a-SiO2 slab with 4.1 surface OH per nm², reaction O-H* + MoCl5 → O-MoCl4* + HCl at a full inhibitor layer of ethanol (bound by EtOH + OH* → C2H5O* + H2O; 3.4 per nm²), less one molecule per cell,, 1.45 nm² cell / rev-vdW-DF2//r2SCAN+rVV10 (remark: not checked against measurements; one patch of a glass that a learned potential made; the slab has a lower form) / reaction energy (from the separated reactants to the separated products): -0.43 eV
clean (0001) facet of Ru, reaction C2H5S* → C2H4 + SH* at a full inhibitor layer of ethanethiol (bound by EtSH → C2H5S* + ½ H2; 6.3 per nm²), 1.57 nm² cell / rev-vdW-DF2//r2SCAN+rVV10 (remark: r2SCAN+rVV10 missed its lab check on layers' densities and losses) / reaction energy (to the adsorbed products): 1.10 eV / reaction energy (to the separated products): 1.33 eV / desorption energy of the gaseous product: 0.23 eV
native oxide of molybdenum, modeled as amorphous MoO3 with 4.1 OH per nm², reaction butanal → C4H7O* + H* (as an enolate), 1.46 nm² cell / HSE06-D3(BJ)//r2SCAN+rVV10 (remark: not checked against measurements; one patch of a glass that a learned potential made) / reaction energy (from the separated reactants to the adsorbed products): -0.56 eV
clean, unfunctionalized surface of amorphous HfO2, reaction [C2H6N]* + MoO2Cl2 → Cl* + [C2H6N]MoO2Cl at a full inhibitor layer of (dimethylamino)trimethylsilane (bound by SiMe3(NMe2) → SiC3H9* + C2H6N*; 0.8 per nm²), 1.19 nm² cell / HSE06-D3(BJ)//r2SCAN+rVV10 (remark: not checked against measurements; one patch of a glass that a learned potential made) / reaction energy (from the separated reactants to the separated products): -0.81 eV
elementary step Al(C2H5)Cl* → AlCl* + C2H5* on Al3Sc(111) with mixed Al/Sc termination / optB88-vdW//rev-vdW-DF2 (remark: this method puts whole depositions too far uphill) / reaction energy (each species adsorbed separately): 0.40 eV
bare GaN(10-10) slab, etch step *NH2 + *NH → *N + NH3(g) (NH3 forming from NH2 and a neighbouring NH; once the site has reacted with 3 HF), 0.99 nm² cell / rev-vdW-DF2//r2SCAN+rVV10 (remark: not checked against measurements; the initial surface may have a lower form) / reaction energy (to the separated products): 4.04 eV / reaction energy (to the adsorbed products, before desorption): 2.31 eV
Cu2O(100) with bridging OH at an areal density of 5.6/nm², standing in for copper's native oxide, reaction [C4H12NSi]* + Ru(tmm)(CO)3 → [C4H12NSi]Ru(tmm)(CO)2* + CO (Ru(tmm)(CO)3 = tricarbonyl(trimethylenemethane)ruthenium) at a full inhibitor layer of bis(dimethylamino)dimethylsilane (bound by SiMe2(NMe2)2 + H* → SiC4H12N* + C2H7N; 1.4 per nm²), less one molecule per cell,, 1.43 nm² cell / rev-vdW-DF2//r2SCAN+rVV10 (remark: not checked against measurements) / reaction energy (from the separated reactants to the adsorbed products): 0.69 eV / reaction energy (from the separated reactants to the separated products): 0.97 eV
otherwise hydrogen-covered germanium (001)-(2×1) surface, reaction Cl* + H* → HCl(g) (recombinative desorption; both atoms leave one Ge atom) with both atoms from the first of two neighbouring top atoms that aren't dimerised (GeH-Cl and GeH-H), 2.56 nm² cell / ωB97M-V//r2SCAN+rVV10 with a CCSD(T) cluster correction (remark: not checked against measurements) / reaction energy (to the separated products): 1.62 eV / reaction energy (to the adsorbed products, before desorption): 1.48 eV / desorption energy of the gaseous product: 0.14 eV
reaction Ti(CH3NCH2)(N(CH3)2)Cl2* → Ti(N(CH3)2)Cl2* + CH3NCH2* on Si-terminated C54-TiSi2(111) / optB88-vdW//rev-vdW-DF2 (remark: this method puts whole depositions too far uphill) / reaction energy (each species adsorbed separately): -0.40 eV
the reaction RhH* → Rh* + H* on Rh(111) / optB88-vdW//rev-vdW-DF2 (remark: this method puts whole depositions too far uphill) / reaction energy (each species adsorbed separately): 0.06 eV
cyclo[C(CHCH2)CHCHCHCHCH]_ad + O_ad → cyclo[C(CHCH)CHCHCHCHCH]_ad + OH_ad on the (321) surface of Mo / r2SCAN+rVV10//rev-vdW-DF2 (remark: not checked against measurements) / reaction energy (each species adsorbed separately): 0.54 eV
NiSi(010) surface step NH2(ad) → NH(ad) + H(ad) (Ni/Si-terminated, cell edges b < a < c) / rev-vdW-DF2 (remark: not checked against measurements) / reaction energy (each species adsorbed separately): -0.29 eV
reaction Ni(acac)2* → Ni(CH3C(O)CC(CH3)O)(acac)* + H* on Al/Ni-terminated NiAl(110), acac: acetylacetonate / rev-vdW-DF2 (remark: this method puts whole depositions too far uphill) / reaction energy (each species adsorbed separately): -0.90 eV
the reaction CHCHC* → CHC* + CH* on Ir(211) / r2SCAN+rVV10//rev-vdW-DF2 (remark: not checked against measurements) / reaction energy (each species adsorbed separately): -0.22 eV
a-HfSiO4, reaction Hf-O + H2 → Hf-H + H-O of one molecule with one Hf-O bond, at one 2.06 Å bond picked as typical, with the attacked Hf bonded to 6 O, and the leaving O to 3 Hf at angles of 111° and 115° to the bond / rev-vdW-DF2 on r2SCAN+rVV10 geometries (remark: the same calculation in r2SCAN+rVV10 missed its lab check on reaction energies; a learned potential made the glass; other bonds change too; the search is unsure in glasses with a metal; the attacked bond doesn't fully break) / reaction energy (from the free gas and the empty glass, negative if favourable): 1.28 eV
bare TiN(100) slab, reaction [C4H9S]* + MoOF4 → F* + [C4H9S]MoOF3* at a full inhibitor layer of butanethiol (bound by BuSH → C4H9S* + ½ H2; 5.6 per nm²), less one molecule per cell,, 1.78 nm² cell / optB88-vdW//r2SCAN+rVV10 (remark: not checked against measurements; the reference layer relaxed to a lower form) / reaction energy (from the separated reactants to the separated products): 0.43 eV
the reaction Si(CH3)3(N(C(CH3)(NCH(CH3)2))(CH(CH3)2))* → iPr-amd* + Si(CH3)3* on Cu(111), iPr-amd: N,N'-diisopropylacetamidinate / r2SCAN+rVV10//rev-vdW-DF2 (remark: not checked against measurements) / reaction energy (each species adsorbed separately): -0.55 eV
elementary reaction Ru(CH3C(CH2)CH3)Cl(CO)3* → RuCl(CO)3* + CH3C(CH2)CH3* on the Al termination of RuAl(100) / r2SCAN+rVV10//rev-vdW-DF2 (remark: this method puts whole depositions too far uphill) / reaction energy (each species adsorbed separately): -0.56 eV
a-Al2O3 slab with 7.2 surface OH per nm², reaction O-H* + B2H6 → O-B2H5* + H2, 1.11 nm² cell / r2SCAN+rVV10 (remark: not checked against measurements; one patch of a glass that a learned potential made; other bonds change too; the slab has a lower form) / reaction energy (from the separated reactants to the adsorbed products): -0.75 eV / reaction energy (from the separated reactants to the separated products): -0.63 eV / desorption energy of the gaseous product: 0.12 eV
dimer-reconstructed Si(100)-(2×1) surface with each dimer atom capped by one F, etch step (*Si)SiF3 + F2(g) → *SiF + SiF4(g) (F2 breaking the last Si-Si back bond; once the site has reacted with 2 F2; Ge in place of one of the site's Si neighbours), 1.18 nm² cell / ωB97M-V//r2SCAN+rVV10 (remark: not checked against measurements) / reaction energy (from the separated reactants to the separated products): -7.60 eV
HCl dissociation step (HCl* → Cl* + H*) on PtSi(011) with Si termination in the b < a < c setting / RPBE//rev-vdW-DF2 (remark: not checked against measurements) / reaction energy (each species adsorbed separately): -1.93 eV
reaction CO* → C* + O* on Si-terminated CoSi2(111) precovered with 3.6 CO per nm², 1.12 nm² cell / RPBE//rev-vdW-DF2 (remark: not checked against measurements) / reaction energy (each species adsorbed separately): 1.92 eV
ALD surface step Al(CH3CH(CH2)CH3)Cl2* → AlCl2* + CH3CH(CH2)CH3* on the Al/Rh-terminated RhAl(110) slab / optB88-vdW//rev-vdW-DF2 (remark: this method puts whole depositions too far uphill) / reaction energy (each species adsorbed separately): 0.17 eV
organosilicate glass (SiCOH) with CH3/Si = 2/3 (Si27C18O45H54 model), reaction Si-CH3 + H2 → Si-H + CH4 of one molecule with one Si-CH3 bond, at one 1.83 Å bond picked as typical, with the attacked Si bonded to 3 O and 1 C, and the leaving C to 3 H and 1 Si at angles of 109°, 111° and 112° to the bond / rev-vdW-DF2 on r2SCAN+rVV10 geometries (remark: the same calculation in r2SCAN+rVV10 missed its lab check on reaction energies; the glass is a bond-switching model) / reaction energy (from the free gas and the empty glass, with the by-product removed to the gas, negative if favourable): -0.07 eV
reaction Ru(Me-amd)(CO)* → Ru(CO)* + Me-amd* on Ru/Si-terminated CsCl-type RuSi(110), Me-amd: N,N'-dimethylacetamidinate / RPBE//rev-vdW-DF2 (remark: this method puts whole depositions too far uphill) / reaction energy (each species adsorbed separately): 0.41 eV
wurtzite CoO(0001) with 5.7 bridging OH per nm² (a model of cobalt's native oxide), reaction [C4H9S]* + MoCl5 → Cl* + [C4H9S]MoCl4 at a full inhibitor layer of butanethiol (bound by BuSH + OH* → C4H9S* + H2O; 5.7 per nm²), 1.40 nm² cell / optB88-vdW//r2SCAN+rVV10 (remark: not checked against measurements; in the adsorbed product the ligand only bridges to the surface; its electronic state is in doubt; other bonds change too; this method nearly closes the oxide's gap) / reaction energy (from the separated reactants to the adsorbed products): 1.02 eV
hexagonal wurtzite ZnO(0001) surface hydroxylated with 5.6 bridge-bonded OH per nm², reaction O-ZnEt* + OH → O-Zn(OH)* + Et (ligand's substitution by a radical; following O-H* + ZnEt2 → O-ZnEt* + C2H6; the grafted Zn is bonded to one O and one OH of the surface), 1.08 nm² cell / RPBE//r2SCAN+rVV10 (remark: not checked against measurements; the polar slab has an unscreened field) / reaction energy (from the separated reactants to the separated products): -1.56 eV
dissociation step Si(CH3)3(N(CH3)2)(ad) → Si(CH3)3(ad) + N(CH3)2(ad) on the W(110) slab / RPBE//rev-vdW-DF2 (remark: not checked against measurements) / reaction energy (each species adsorbed separately): -0.98 eV
a-SiOCN containing 11 at.% H (Si40O40N18C10H14 cell), reaction Si-C + H2 → Si-H + H-C of one molecule with one Si-C bond, mean over 3 typical bonds / rev-vdW-DF2 on r2SCAN+rVV10 geometries (remark: the same calculation in r2SCAN+rVV10 missed its lab check on reaction energies; the glass is a bond-switching model) / reaction energy (from the free gas and the empty glass, negative if favourable): 1.20 eV
Pt(111) with a terrace F coverage of 0.9 nm⁻², etch step *PtF + *F → PtF2(g) (the Pt is an adatom, and takes F from the terrace), 1.07 nm² cell / r2SCAN+rVV10 (remark: not checked against measurements; its electronic state is in doubt) / reaction energy (to the adsorbed product in its lowest form found): -0.13 eV
the reaction SiHN(CH3)2* → N(CH3)2* + SiH* on Si-terminated ZrSi2(021) (axes c < a < b) / optB88-vdW//rev-vdW-DF2 (remark: not checked against measurements) / reaction energy (each species adsorbed separately): -0.79 eV
splitting of chemisorbed CH3F into adsorbed CH3 and a fluorine adatom on Si-terminated NbSi2(10-12) / RPBE//rev-vdW-DF2 (remark: not checked against measurements) / reaction energy (each species adsorbed separately): -1.98 eV